Computed values

HgF (mercury(I) fluoride) (I4/mmm, No. 139) by r2SCAN+D4 => magnetization M 0.00 μ_B/atom
Ti6RuPb2 (P-62m, No. 189) by r2SCAN meta-GGA => magnetization M 0.00 μ_B/atom
CsTlTeS2 (Cc, No. 9) by r2SCAN+rVV10 => magnetization M 0.00 μ_B/atom
wolframite-type indium orthotantalate by a calculation of effective masses (r2SCAN on HSE06's structure, without spin-orbit coupling) => r²SCAN mean hole effective mass m_h* 2.91 m_0, m*_DOS,e 1.90 m_0, electron effective mass in the lightest direction 0.73 m_0, maximum directional electron effective mass 2.20 m_0, interband spacing to the next-higher band at the electron band edge 0.54 eV, DOS effective mass m_d* for holes 4.31 m_0
LuAu (Cmcm) by phonons alone in PBEsol, at 300 K => electron λ_mfp(300 K) 6.8 nm
NaSn2Sb2 (R-3m, No. 166) by isotropic Eliashberg theory in PBEsol => isotropic Eliashberg T_c 3.6 K
SrMgSbAs (P4/nmm, No. 129) by r2SCAN meta-GGA => magnetization M 0.00 μ_B/atom
TiRh9 (P4/m, No. 83) by PBEsol, at 300 K with vibrations => finite-temperature volume V at room temperature (DFT-PBEsol, vibrations included) 13.72 Å^3/atom